| Compound | Space group | Method | Result |
|---|---|---|---|
| Be$_{4}$CdS$_{5}$ | No. 119 | DFT (PBEsol) | c$_{13}$ 65.63 GPa; c$_{33}$ 147.4 GPa; c$_{44}$ 54.07 GPa; Poisson's ratio from the Hill-averaged bulk and shear moduli 0.272; longitudinal wave velocity of the polycrystalline aggregate 6.872 km/s; v$_{t}$ (polycrystal) 3.846 km/s |
| Ag$_{2}$MgS$_{4}$Si | No. 82 | HSE06 hybrid DFT | c$_{13}$ 51.34 GPa; c$_{33}$ 74.29 GPa; c$_{44}$ 23.71 GPa; Poisson's ratio from the Hill-averaged bulk and shear moduli 0.358; longitudinal wave velocity of the polycrystalline aggregate 4.726 km/s; v$_{t}$ (polycrystal) 2.224 km/s |
| strontium zincate | No. 152 | BEEF-vdW | c$_{13}$ 61.08 GPa; c$_{33}$ 119.5 GPa; c$_{44}$ 28.46 GPa; Poisson's ratio from the Hill-averaged bulk and shear moduli 0.358; longitudinal wave velocity of the polycrystalline aggregate 5.107 km/s; v$_{t}$ (polycrystal) 2.400 km/s |
| GaAl6As7 | R3m | DFT (PBEsol) | c$_{13}$ 37.22 GPa; c$_{33}$ 141.0 GPa; c$_{44}$ 35.32 GPa; Poisson's ratio from the Hill-averaged bulk and shear moduli 0.265; empirically estimated Vickers hardness 6.050 GPa; longitudinal wave velocity of the polycrystalline aggregate 5.646 km/s |